| Crystal | Case | Theory | Remark | Result |
|---|---|---|---|---|
| amorphous SiO<sub>2</sub> with 4.1 OH groups per square nanometer | reaction O-H* + O-AlMeCl* → (O)2AlCl* + CH4 (later ligand exchange; following O-H* + AlMe2Cl → O-AlMeCl* + CH4; the grafted Al is bonded to one O and one OH of the surface), surface cell area 1.45 nm² | ωB97M-V//r²SCAN+rVV10 with a CCSD(T) cluster correction | r2SCAN+rVV10 missed its lab check on barriers; one patch of a glass that a learned potential made | activation energy 1.46 eV; E<sub>b</sub>,rev referenced to the adsorbed products 1.70 eV |
| otherwise Cl-covered Ge(001)-2×1 | reaction AsH3(g) → AsH2* + H* (dissociative adsorption) at the two atoms of one dimer (bare Ge and bare Ge), 2.56 nm² cell | RPBE//r²SCAN+rVV10 | r2SCAN+rVV10 missed its lab check on barriers | E<sub>a</sub> from the adsorbed state 0.86 eV; TS energy vs. separated reactants 0.31 eV; reverse barrier 1.37 eV |
| β-Si<sub>3</sub>N<sub>4</sub>(0001) slab capped with 6.0 OH/nm² and 6.0 NH/nm² | etch step (*N)2(*NH)SiF + HCl(g) → (*N)(*NH)SiClF + *NH (HCl breaking the Si-N back bond (to *N)), 1.50 nm² supercell | HSE06-D3(BJ)//r²SCAN+rVV10 with a ωB97M-V cluster correction | r2SCAN+rVV10 missed its lab check on barriers; the surface is metastable, as it has a lower form | E<sub>a</sub> (from the adsorbed state) 1.54 eV; E<sub>TS</sub> (relative to separated reactants) 1.27 eV; reverse barrier from an intermediate 0.18 eV; overall activation barrier ΔE‡ (largest uphill difference between any state and a subsequent one) 1.54 eV |
| Si(001)-(2×1):Cl | reaction SiH4(g) + Cl* → H* + SiH3Cl(g) (exchange with a surface group; the two bonds swap partners) at a surface Si atom, surface cell area 2.36 nm² | rev-vdW-DF2//r²SCAN+rVV10 | not checked against measurements | E<sub>a</sub> from the adsorbed state 1.49 eV; TS energy vs. separated reactants 1.36 eV; E<sub>b</sub>,rev referenced to the adsorbed products 1.25 eV |